In4PAs3 (Cm), (010) surface, 10.7 Å film by PBEsol => ionization potential (IP) 4.94 eV
Ba2CuP2O8, film, in (001) orientation,, thickness of about 13 Å, with substitution of the outermost O by S by HISS => ionization potential (IP) 7.59 eV
monoclinic KCN (010) (Cc), film thickness 8.7 Å by r2SCAN => ionization potential (IP) 6.44 eV
hexagonal SrAgP (11-20) (P63/mmc), film thickness 8.7 Å by EV93 => ionization potential (IP) 3.10 eV
rhombohedral CdCN2 (11-20) (R-3m), film thickness 8.8 Å by sX-LDA => ionization potential (IP) 5.66 eV
Tl2ZrBr6, film, in (001) orientation,, thickness t ≈ 12 Å (ordered-cell indices) by N12-SX => ionization potential (IP) 7.05 eV
orthorhombic YTeBr (Pmmn), atomically thin sheet, 2 monolayers by HSE06+D3 => ionization potential (IP) 5.96 eV
monoclinic In2Ga4Te3S3 (Cm), atomically thin sheet, thickness 1 layer by vdW-DF3-opt1 (remark: doubtful) => ionization potential (IP) 5.69 eV
trigonal Ga3NPSb (11-20) (P3m1), film thickness 5.6 Å by LDA => ionization potential (IP) 4.93 eV
CoO8Cl2, bromine substituting for chlorine in a sheet, substitution level 1/6 by HSE06 (remark: doubtful) => ionization potential (IP) 9.34 eV
monoclinic Ba2HgO2Br2 (010) (C2/m), film thickness 8.5 Å by HISS+SOC => ionization potential (IP) 6.50 eV
monoclinic ordered In0.5GaAl0.5O3 (100) (C2/c), film thickness 9.3 Å by HSE06 => ionization potential (IP) 8.19 eV
Rb2AsOF5 (I4mm), (100) surface, 8.9 Å film by r2SCAN+D3(BJ) => ionization potential (IP) 6.52 eV
CdZn2STe2 (Imm2), (100) surface, 12.6 Å film by PBEsol => ionization potential (IP) 5.25 eV
monoclinic BiNbO4 (010) (C2/c), film thickness 5.6 Å by HSE06 => ionization potential (IP) 8.54 eV
rhombohedral CaMgP2Se6 (R3), atomically thin sheet, 2 monolayers by r2SCAN+rVV10 => ionization potential (IP) 6.50 eV